Formula & Space group & Case & expt. & Method & Remark & E_surf [J/m²] \\
\hline
LaRuSi2 (010) & P21/m, No. 11 & film 4.1 angstroms in thickness & - & PET-MAD-S 1.6 (machine-learned potential) & - & 1.35 \\
Sc3Ru2Pt (110) & P4/mmm, No. 123 & film 9.1 angstroms in thickness & - & HSEsol & doubtful: it includes the strain energy of another functional's geometry & 2.17 \\
In5As2Sb3 (100) & Imm2, No. 44 & film 9.0 angstroms in thickness & - & PBEsol & - & 0.46 \\
RbAuC2 (110) & P4/mmm, No. 123 & film 9.5 angstroms in thickness & - & PET-OMat-S (machine-learned potential) & - & 0.10 \\
CuSn2 (001) & Pnma, No. 62 & film 5.9 angstroms in thickness & - & HISS+SOC & doubtful: it includes the strain energy of another functional's geometry & 0.38 \\
CaNi4Sb2 (100) & P42/mnm, No. 136 & film 11.3 angstroms in thickness & - & r²SCAN & - & 0.91 \\
RuPtZnAl & F-43m & (110) surface, 8.5 Å film & - & HSE06 & doubtful: it includes the strain energy of another functional's geometry & 2.14 \\
ZrAg2In (110) & Fm-3m, No. 225 & film 4.7 angstroms in thickness & - & rev-vdW-DF2 & doubtful: it includes the strain energy of another functional's geometry & 1.17 \\
Pt5Cu (110) & C2/m, No. 12 & film 5.3 angstroms in thickness & - & SevenNet-l3i5 (machine-learned potential) & - & 1.47 \\
Ti2PtSi2 (100) & P4/mbm, No. 127 & film 12.4 angstroms in thickness & - & WC & doubtful: it includes the strain energy of another functional's geometry & 2.30 \\
Sc6ZnBi2 (10-10) & P-62m, No. 189 & film 6.7 angstroms in thickness & - & r²SCAN & - & 1.03 \\
Rb2TcCl2I4 & C2/m & (110) surface, 18.3 Å film & - & r²SCAN & - & 0.07 \\
KNaTl2O2 (010) & Cm, No. 8 & film 5.3 angstroms in thickness & - & WC & doubtful: it includes the strain energy of another functional's geometry & 0.44 \\
Ti4MoIr5 & P4/mmm & (110) surface, 8.1 Å film & - & PBEsol & - & 2.72 \\
Al2O3 (10-10) & P63/mmc, No. 194 & film 7.8 angstroms in thickness & Al2O3 (phase not stated): mean surface energy = 0.905 J/m² (face) & MACE-MPA-0 (machine-learned potential) & - & 1.35 \\
BeZn3Se4 & R3m & (11-20) surface, 7.8 Å film & - & r²SCAN+rVV10 & - & 0.52 \\
CaPd3Au2 & R-3m & (0001) surface, 21.0 Å film & - & r²SCAN & - & 1.10 \\
MgCdZnSe3 (11-20) & P3m1, No. 156 & film 4.2 angstroms in thickness & - & PBEsol & - & 0.33 \\
Gd2O2Te (101) & I4/mmm, No. 139 & film 3.7 angstroms in thickness & - & MACE-MPA-0 (machine-learned potential) & - & 0.84 \\
Cd3S2Te & P63mc & (10-10) surface, 7.4 Å film & - & LDA & doubtful: it includes the strain energy of another functional's geometry & 0.34 \\
perovskite ScCrO3 (001) & - & film 7.5 angstroms in thickness & - & rigid-ion Morse (force field) & not the ground state & 2.42 \\
CsAuSe2S (001) & C2/c, No. 15 & film 7.0 angstroms in thickness & - & r²SCAN+D3(BJ)+SOC & doubtful: it includes the strain energy of another functional's geometry & 0.19 \\
VRh3Ga2 (110) & P4/mmm, No. 123 & film 4.0 angstroms in thickness & - & PBEsol & - & 2.11 \\
Hf2Nb2Zn (110) & I4/mmm, No. 139 & film 7.0 angstroms in thickness & - & HSE06 & doubtful: it includes the strain energy of another functional's geometry & 2.01 \\